Computed values

rev-vdW-DF2 gives germanium monoselenide (GeSe) (Pmma) a density of states within about 0.2 eV of the Fermi level of 0.150 states/eV per atom and a mean Fermi velocity of 4.983 10⁵ m/s.
GFN1-xTB (tight binding) gives ordered CGe<sub>0.5</sub>Si<sub>0.5</sub> (R3m) (biaxial ε<sub>∥</sub> = -3%, (0001) plane) a density of states within about 0.2 eV of the Fermi level of 0.258 states/eV per atom.
SOGGA predicts that C1 Ga2 Mn2 Sc2 (C2/m) (biaxial ε<sub>∥</sub> = -1.6%, (001) plane) has a density of states within about 0.2 eV of the Fermi level of 0.612 states/eV per atom.
PBEsol gives Fe3 Mn1 Si4 (R3) a density of states within about 0.2 eV of the Fermi level of 0.768 states/eV per atom, a spin polarisation near the Fermi level of -21.46 % and a largest spin moment on one atom of 0.496 μB.
HSE06 gives Nb1 Sb1 Ti2 (Ama2) a density of states within about 0.2 eV of the Fermi level of 0.863 states/eV per atom.
AM05 gives FeNi5 (P4/mmm) (+3% biaxial strain in the (001) plane) a density of states within about 0.2 eV of the Fermi level of 1.356 states/eV per atom, a spin polarisation near the Fermi level of -74.35 % and a largest spin moment on one atom of 2.605 μB.
r2SCAN predicts that Bi1 Co1 Ta3 (P2<sub>1</sub>/m) has a density of states within about 0.2 eV of the Fermi level of 0.598 states/eV per atom.
WC gives B6 Ta2 W1 (R-3m) (+1% axial strain in the [11-20] direction) a density of states within about 0.2 eV of the Fermi level of 0.373 states/eV per atom.
r2SCAN gives Ag1 Ba1 Ga3 (I4mm) (+1.12% shear deformation between [001] and [100]) a density of states within about 0.2 eV of the Fermi level of 0.399 states/eV per atom, an energy relative to the unstrained cell of 0.365 meV/atom and a shear stress of 0.424 GPa.
r2SCAN gives η-Cu<sub>2</sub>In (P6<sub>3</sub>/mmc) a density of states within about 0.2 eV of the Fermi level of 0.164 states/eV per atom.
BLYP gives CrHf2NbN4 (C2/m) a density of states within about 0.2 eV of the Fermi level of 0.426 states/eV per atom, a spin polarisation near the Fermi level of 18.80 % and a largest spin moment on one atom of 2.203 μB.
LDA predicts that Cu4 Ta3 (I4/mmm) has a density of states within about 0.2 eV of the Fermi level of 0.698 states/eV per atom.
r2SCAN predicts that Hf3B4 (Immm) (at 15 GPa) has a density of states within about 0.2 eV of the Fermi level of 0.331 states/eV per atom.
AM05 gives Mg2NiAl (P63/mmc) (-0.75% uniaxial strain along [1-100]) a density of states within about 0.2 eV of the Fermi level of 0.335 states/eV per atom.
r2SCAN gives Bi1 In2 Ni3 (P6/mmm) (biaxial ε<sub>∥</sub> = +1.5%, (0001) plane) a density of states within about 0.2 eV of the Fermi level of 0.694 states/eV per atom, an energy relative to the unstrained cell of 5.032 meV/atom and a mean in-plane stress, positive in tension of 3.054 GPa.
r²SCAN-L gives ordered Ti<sub>0.5</sub>Hf<sub>2.5</sub>Ta<sub>2</sub> (P4/mmm) a density of states within about 0.2 eV of the Fermi level of 1.737 states/eV per atom.
LDA predicts that Co4 Pt1 Ti1 (F-43m) (under biaxial strain of -1.5% in the (111) plane, other dimensions fixed) has a density of states within about 0.2 eV of the Fermi level of 1.657 states/eV per atom, a spin polarisation near the Fermi level of -57.08 %, a largest spin moment on one atom of 1.152 μB, a magnetocrystalline anisotropy (positive for an easy axis) of 0.040 meV/atom, a magnetocrystalline anisotropy per volume (positive for an easy axis) of 0.569 MJ/m³ and an orbital moment of the most magnetic element of 0.030 μB.
r²SCAN+SOC gives Ge3 Mo1 Nb2 Si3 (C2) a density of states within about 0.2 eV of the Fermi level of 0.298 states/eV per atom.
PBEsol gives SmCo3B (Pm-3m) (on the lattice of SmRh3B) a density of states within about 0.2 eV of the Fermi level of 3.470 states/eV per atom, a spin polarisation near the Fermi level of 65.93 % and a largest spin moment on one atom of 5.151 μB.
HSE06 gives Ag5 Pt1 (P-62m) a density of states within about 0.2 eV of the Fermi level of 0.224 states/eV per atom.
PBEsol predicts that TiRh (P4/mmm) has a density of states within about 0.2 eV of the Fermi level of 1.260 states/eV per atom and a mean Fermi velocity of 3.625 10⁵ m/s.
r2SCAN predicts that Ni3 O5 Sr2 (Immm) has a density of states within about 0.2 eV of the Fermi level of 0.112 states/eV per atom, a spin polarisation near the Fermi level of 78.03 % and a largest spin moment on one atom of 1.563 μB.
PBEsol predicts that Hg1 Mg1 Pd2 Sr1 (I-4m2) has a density of states within about 0.2 eV of the Fermi level of 0.378 states/eV per atom.
HSE06 predicts that C1 Ge1 Pb1 (I4<sub>1</sub>md) has a density of states within about 0.2 eV of the Fermi level of 0.409 states/eV per atom.